Simulation summary

Calculations on Re replacing C in 4H-silicon carbide (P63mc) (4H polytype, C k site, charge state +3, Re relaxed off-site, free-carrier scattering neglected, defect concentration 1×10²⁰ cm⁻³, directionally averaged) with r2SCAN + T-matrix and Boltzmann transport (remark: this method missed its lab check on dopants that give free carriers; the defect's scattering is probably a little low) yield a lattice thermal conductivity at 200 K of 138 W/(m K), a lattice thermal conductivity at 400 K of 79.8 W/(m K) and a lattice thermal conductivity at 600 K of 61.0 W/(m K).